With MACE-MPA-0 (machine-learned potential), we obtain for NbReB (Fmmm, no. 69) a ΔHf of -0.41 eV/atom.

With PBE+U, we obtain for Ag2Co2Ge2O7 (Ama2) a ΔHf of -1.43 eV/atom.

With DFT (PBE), we obtain for MgSn3O4 (P4mm, no. 99) (remark: doubtful: it includes the strain energy of another functional's geometry) a ΔHf of -1.39 eV/atom.

Calculations on V4CP2 (P-62m, no. 189) with DFT (PBE) yield a ΔHf of -0.80 eV/atom.